First-principles data

## thorium cobalt silicide Th₈Co₅Si₉ [Amm2]
r²SCAN results
volume: 21.1 Å³/atom

## LuAsO3 [Pnma]
r²SCAN results
energy of formation: -2.54 eV/atom

## Sb₄Te [P-3m1]
r2SCAN+D4 results
volume: 31.5 Å³/atom

## Cd₄S₄HCl [P2₁/m]
HSE06+D3 results
volume: 23.3 Å³/atom

## cadmium tantalum oxide Cd₄Ta₂O₉ [P-3c1], (10-12)-oriented surface
r²SCAN results
surface energy: 0.98 J/m2

## Rh3Cu [I4/mmm]
r²SCAN results
energy of formation: 0.03 eV/atom

## Sc2Os [Fd-3m], (110) surface
r²SCAN results
surface energy: 1.53 J/m2

## SrYMgTaO6 [Pc], (010) surface
r²SCAN results
surface energy: 1.38 J/m2

## Cu₄Ni₂₀Ta₄NaTe₄ [I4/mmm]
r2SCAN+rVV10 results
volume: 14.6 Å³/atom

## Tm2Hf2O7 [Ama2]
r²SCAN results
electronic permittivity: 4.20
lowest optical vibration at Γ: 56 cm⁻¹
highest vibration at Γ, with the longitudinal shift: 828 cm⁻¹

## rhodium palladium zinc telluride Rh₄Pd₄Zn₆Te [P4mm]
r²SCAN results
net moment: 0.00 μB/atom

## ZrRaKSbO₆ [P4/nmm]
r²SCAN results
density: 6.81 g/cm³
energy above competing phases: -18 meV/atom
cohesive energy: 5.43 eV/atom

## Cd₈Mg₂₇PoTe₃₆ [Pm]
HSEsol results
net moment: 0.00 μB/atom

## lanthanum platinum germanide La₂PtGe [P2₁/m], N at an interstitial site (Nᵢ)
r²SCAN results
remark: in a cell of 16 atoms
binding energy of one added N atom: 1.14 eV
volume that one added N atom takes up: 11.0 Å³

## Al2TeO6 [P42/mnm]
HSE06 results
calculated least direct gap: 4.23 eV

## orthorhombic IrSi, H at an interstitial site (Hᵢ)
r²SCAN results
change of the cell's net moment with one H atom added: 0.00 μB

## LiZn2PSe [R3m]
r2SCAN+rVV10 results
shear modulus: 40 GPa
Young's modulus: 100 GPa

## thallium yttrium zinc sulfide TlYZnS₃ [Cmcm], (010)-oriented surface
HSE06, as a correction to r2SCAN+rVV10 results
electron affinity by HSE06: 1.87 eV

## TlIn18Sb5S36 [Pm], (20-1) surface
r²SCAN results
surface energy: 0.30 J/m2

## MnFe₆Co₄Al intermetallic [P4/nmm]
r²SCAN results
bulk modulus: 186 GPa

## C15 Al₂Gd, element: Al, temperature: 1000, vacancies: 2
PET-OMat, by classical dynamics results
log10 of Al's tracer diffusion coefficient (or its upper limit) at 1000 K with 2% of its sites empty, in dynamics under a universal potential: -8.09 cm²/s
activation energy of Al's diffusion with 2% of its sites empty, in dynamics under a universal potential: 0.78 eV

## BeAlPTe [R3m]
HSE06+D3 results
calculated least direct gap: 3.32 eV
calculated band gap with spin-orbit coupling: 1.93 eV
density: 3.93 g/cm³
energy above competing phases: 20 meV/atom

## zirconium lead nitride Zr₂PbN [P6₃/mmc], (0001)-oriented surface
the study of a molecule's splitting in DFT (r2SCAN, on a path from the gas that only a learned potential relaxed) results
remark: on the Zr side of (0001)
barrier to splitting gaseous H2O in r2SCAN: 0.00 eV

## titanium chloride TiCl₄ [P2₁/c]
r2SCAN+U results
density: 1.96 g/cm³
energy above competing phases: -207 meV/atom
expt.: density 2.06 g/cm³ (solid state)